At the DFT-LDA level, polar orthorhombic (Pca21) Hf0.5Zr0.5O2 with Ti on 6.25% of the cation sites ((111) film at +1% biaxial strain, one quasi-random Hf15Zr15Ti2O64 cell, uniform polarization reversal through the tetragonal structure) (remark: not checked against measurements) shows an activation barrier for ferroelectric switching of 54.7 meV per formula unit, a ΔE(reversed − initial), same dopant site occupancy of 3.0 meV per formula unit and a half of the polarisation reversal 2P_s along the c-axis of 54.6 μC/cm². At the r2SCAN meta-GGA level, magnesium- and tantalum-codoped wurtzite AlN, with 25% and 12.5% of cation sites occupied, respectively ((0001) film at +1% biaxial strain, one quasi-random Al30Mg12Ta6N48 cell, uniform polarization reversal through the layered hexagonal structure) (remark: not checked against measurements) shows an activation barrier for ferroelectric switching of 171.5 meV per formula unit, a ΔE(reversed − initial), same dopant site occupancy of -0.5 meV per formula unit and a half of the polarisation reversal 2P_s along the c-axis of 116.9 μC/cm².